Computed values

When NbRu5 (space group Cmmm) is calculated with DFT-r2SCAN (remark: metallic, and in good metals electrons carry most of the heat), the bulk over shear modulus is 2.13, the longitudinal sound speed is 6.41 km/s, the transverse sound speed is 3.45 km/s, the mean sound speed is 3.85 km/s, the Debye temperature is 472 K and the minimum lattice thermal conductivity is 1.3 W/(m K).
We ran r2SCAN+rVV10 on WMo3Te4S4 (space group P-6m2) (remark: metallic, and in good metals electrons carry most of the heat) and found that its bulk over shear modulus is 1.50, its longitudinal sound speed is 3.64 km/s, its transverse sound speed is 2.16 km/s, its mean sound speed is 2.39 km/s, its Debye temperature is 256 K and its minimum lattice thermal conductivity is 0.57 W/(m K).